DFT results

SOGGA run on Y3Sc2Al2N7 in R-3m, No. 166, zirconium substituting for yttrium (site 2 of 2), 1/9 substitution finished: computed E_gap (HOMO-LUMO) = 0.000 eV
HSE06 run on KAg2FeV2O8 in P-3, neutral V-on-Ag antisite, 42-atom cell (remark: not the ground state) finished: computed E_gap (HOMO-LUMO) = 0.178 eV, net μ_spin per cell = 15 μ_B, max. atomic spin moment ms = 3.800 μ_B
HISS run on Rb2MnF5 in P4/mmm, No. 123, germanium substituting for manganese, 1/4 substitution finished: computed E_gap (HOMO-LUMO) = 3.354 eV, net μ_spin per cell = 5 μ_B, max. atomic spin moment ms = 4.393 μ_B
GW (G₀W₀@r²SCAN) run on perovskite ZnGeO3 in Pnma, No. 62, silver substituting for zinc, 1/8 substitution finished: computed E_gap (HOMO-LUMO) = 2.139 eV
HSE06 run on UO3 in P2_12_12_1, No. 19, tantalum substituting for uranium, 1/8 substitution finished: computed E_gap (HOMO-LUMO) = 2.183 eV, net μ_spin per cell = 1 μ_B, max. atomic spin moment ms = 0.682 μ_B
LDA run on Ti3Ni4Si4 in C2/m, No. 12 finished: computed E_gap (HOMO-LUMO) = 0.000 eV
r2SCAN run on Ca2Ru3O8 in P1, F substituting for O (site 7 of 8), 1 in 16 finished: computed E_gap (HOMO-LUMO) = 0.126 eV
PBEsol+D3(BJ) run on Cu2InGaS4 in I-42m, No. 121, silver substituting for copper, 25% Ag doping finished: computed E_gap (HOMO-LUMO) = 0.095 eV
AM05 run on SiSn in R3m, No. 160, antimony substituting for tin (site 2 of 5), 20% Sb doping finished: computed E_gap (HOMO-LUMO) = 0.000 eV
B3PW91 run on CdRhF6 in R-3, No. 148, neutral interstitial oxygen, calculated in a cell of 32 atoms finished: computed E_gap (HOMO-LUMO) = 2.301 eV, net μ_spin per cell = 4 μ_B, max. atomic spin moment ms = 0.774 μ_B
rev-vdW-DF2 run on Cd8Se7Te in Pm, neutral Se interstitial, 32-atom cell finished: computed E_gap (HOMO-LUMO) = 0.177 eV
DSH run on 4H-ZnS, scandium substituting for zinc (site 2 of 2), 1/16 substitution finished: computed E_gap (HOMO-LUMO) = 0.000 eV
HSE06 run on Cd2Hg3Zn2Te7 in Cm, No. 8 finished: computed E_gap (HOMO-LUMO) = 0.578 eV
HSE06 run on stannite-type Cu2ZnGeSe4, hafnium substituting for copper, 1/8 substitution finished: computed E_gap (HOMO-LUMO) = 0.000 eV
PBEsol run on SnGe15 in Cm, No. 8, neutral interstitial lithium, calculated in a cell of 48 atoms (remark: doubtful: it relaxed to a cell whose proportions differ from the given one's by over 8%) finished: computed E_gap (HOMO-LUMO) = 0.000 eV
r²SCAN+rVV10 run on HgZn3Se3Te in P3m1 finished: computed E_gap (HOMO-LUMO) = 0.000 eV
AM05 run on InGaBAs3 in P1, No. 1 finished: computed E_gap (HOMO-LUMO) = 0.018 eV
rVV10 run on HPbOI in C2/m, No. 12, neutral interstitial fluorine, calculated in a cell of 32 atoms finished: computed E_gap (HOMO-LUMO) = 0.000 eV
HSE06 run on LaAsS in Pnma, No. 62 finished: computed E_gap (HOMO-LUMO) = 0.026 eV
HSE12 run on SrSi2-type BaSi2, beryllium substituting for silicon, 12.5% Be doping finished: computed E_gap (HOMO-LUMO) = 0.000 eV
vdW-DF-C09 run on hexagonal HgO, cobalt substituting for mercury, 8.33% Co doping (remark: doubtful: the moment doesn't fit the electron count, so bands are partly filled on this k-mesh) finished: computed E_gap (HOMO-LUMO) = 0.000 eV
HSE06 run on CsZnAs in C2/m, No. 12, silicon substituting for arsenic, 1/12 substitution finished: computed E_gap (HOMO-LUMO) = 0.000 eV
r2SCAN run on NaCaCrH6 in F-43m, No. 216, neutral calcium vacancy, calculated in a cell of 36 atoms finished: computed E_gap (HOMO-LUMO) = 0.000 eV
r2SCAN run on Ga5AlN6 in C222, No. 21, neutral interstitial nitrogen, calculated in a cell of 24 atoms finished: computed E_gap (HOMO-LUMO) = 1.010 eV